Simulation summary

r²SCAN+rVV10 gives an O atom (in O2Ru; bonded to Ru, and to 3 Ti of the surface; one of 2 alike) of reacted RuO4 (split into ORu (on Ti) and 3 × O (on Ti)) on uncovered (0001) face of titanium (0.84 nm⁻² coverage) (remark: other products may be lower) an O–Ru bond length of 2.15 angstrom, a distance from O to the nearest surface Ti atom of 1.97 angstrom, a maximum O–Ti bond distance to the substrate of 2.05 angstrom and a z coordinate relative to the highest non-hydrogen atom of the slab without adsorbate of 1.2 angstrom.